Compound; Case; Theory; Remark; q_Bader(attacked C) [e]; Bader charge of the double bond's other C [e]
a-C:H with a hydrogen content of 36 at.% (simulation cell C96H54); reaction C=C + HF → C(F)-CH of one molecule with one C=C bond, at one 1.35 Å bond picked as typical, with the attacked C bonded to 3 C, and the double bond's other C to 1 H and 2 C at angles of 120° and 124° to the bond, before the molecule comes; r2SCAN+rVV10; the glass is a bond-switching model; -0.13; 0.10